First-principles data

| compound | space group | case | theory | remark | result |
|---|---|---|---|---|---|
| rock salt Al0.67Sc0.33N with Hf on 2.08% of the cation sites and C on 2.08% of the anion sites | - | stress-free, one quasi-random Al31Sc16HfCN47 cell | HSE06 on r2SCAN+rVV10 geometries | not checked against measurements | highest filled level relative to the wurtzite phase's (aligned at the anions) 0.68 eV; lowest empty level relative to the wurtzite phase's (aligned at the anions) -1.03 eV |
| process HF + Si(SiH3)3(NHSiH3) → SiF(SiH3)3 + SiH3(NH2) in the aqueous phase | - | purely implicit solvation in pure water, undissociated molecules at 1 M | ωB97M-V/C-PCM//B3LYP-D4 | checked against only a few measurements | Gibbs energy of reaction at 25 °C -60.0 kJ/mol |
| tungsten hemicarbide | P-31m | vacancy-mediated Cd diffusion, substituting for W, as a complex with a vacant W site | r²SCAN | this method missed its lab check | activation energy of diffusion at a fixed vacancy concentration 2.89 eV |
| substitutional Sb on the Ti site 1.3 Å below the Si-terminated C49-TiSi2(021) surface | - | a < c < b, off-site Sb after relaxation | RPBE on rescaled rev-vdW-DF2 geometries | the same calculation in rev-vdW-DF2 missed its lab check on pure metals; the real surface would probably be partly covered by its own adatoms | substitution energy (Sb taken from gaseous SbH3 minus 3/2 H2, Ti returned to solid Ti) 1.17 eV |
| α-aluminum(III) oxide | - | Ga–vacancy complex (Ga_Al–V_O), charge +1, spin 1/2, about C1 symmetry, nucleus: O with 3 Al at 1.83 to 1.98 Å and 1 Ga at 2.05 Å, 2.05 Å from the atom with the most spin | HSE06 | this charge is never the stable one | net p spin on the atom (in its PAW sphere) 0.038 electrons |
| vacant O site with NH introduced, near the interface of amorphous HfO2 on amorphous SiO2 | - | 5.5 Å deep in a-SiO2, measured from interface 1 | HSE06 | one site in one model; not checked against measurements | binding energy (positive if bound) relative to a free NH radical (charge +2 before and after) 2.85 eV; binding energy (positive if bound) relative to a free NH radical (charge +1 before and after) 4.64 eV; binding energy (positive if bound) relative to a free NH radical (charge 0 before and after) 4.66 eV; binding energy (positive if bound) relative to a free NH radical (Fermi level at the VBM of amorphous HfO2) 2.85 eV; binding energy (positive if bound) relative to a free NH radical (Fermi level at mid-gap of amorphous HfO2) 4.66 eV; binding energy (positive if bound) relative to a free NH radical (Fermi level at the CBM of amorphous HfO2) 4.66 eV |
| amorphous In-Ga-Zn oxide (In:Ga:Zn = 4:1:1) | - | O atom (bonded to 3 In and 1 Ga; 3.27 Å from the defect) at an O vacancy (charge 0; the missing O was bonded to 3 In and 1 Zn; nearest metals In at 1.9 Å, In at 2.2 Å, Zn at 2.5 Å, In at 2.6 Å and Ga at 3.2 Å) | LAK on r2SCAN geometries | such values missed their lab check; a learned potential made the glass; the sign means little, as η is near 1 | quadrupole coupling C_Q of ¹⁷O -2.00 MHz |
| 4H-carborundum | - | Cl–P complex (Cl_C–P_Si), 4H polytype, charge +1, spin 1/2, on the hexagonal site of C and the hexagonal site of Si, about Cs symmetry, nucleus: P with 3 C at 1.81 Å and 3 Si at 2.47 Å, part of the defect, 4.25 Å from the atom with the most spin | PBEsol on HSE06 geometries | rough, as it's sensitive to the k-mesh; the isotropic part lacks core polarization; in a test radical the isotropic part was over 25% off the all-electron value | isotropic ³¹P hyperfine coupling a 10.2 MHz; axial ³¹P hyperfine coupling b (A∥ = a + 2b) 0.11 MHz |
| SiO2(101) (α-cristobalite, 4.9 Cl/nm²) | - | etch step (*O)3SiCl + HF(g) → (*O)2SiClF + *OH (HF breaking the Si-O back bond), cell area 1.63 nm² | RPBE//r2SCAN+rVV10 | r2SCAN+rVV10 missed its lab check on barriers | activation barrier (from the adsorbed state) 1.29 eV; transition-state energy (relative to the separated reactants) 1.42 eV; reverse barrier 0.24 eV; overall barrier (largest rise from any state to a later one) 1.42 eV |
| gaseous NbO | - | name: niobium monoxide | CCSD(T)//ωB97X-D3(BJ) | - | adiabatic electron affinity 1.26 eV |
| clean W(110) surface | - | Cl atom (in AlCl2; bonded to Al) of the adsorbed product of the step AlCl3 → AlCl2* + Cl*, surface coverage 0.88 nm⁻² | PBEsol ΔSCF on r2SCAN+rVV10 geometries | its lab check passed, but had no case like this; the product may have lower forms | core-level Cl 2p3/2 binding energy (from the Fermi level, calibrated to one measured line) 198.45 eV |
| the reaction HCOOH* → COOH* + H* on Mo(110) precovered with 5.3 I per nm² | - | 1.12 nm² cell | RPBE//rev-vdW-DF2 | the barrier may be too high, as the path starts above the reactants' lowest state; the layer rearranges into a higher form than its reference, and a lower one may exist; any barrier to entering the layer is left out | energy of the transition state relative to the gas-phase reactant 0.70 eV |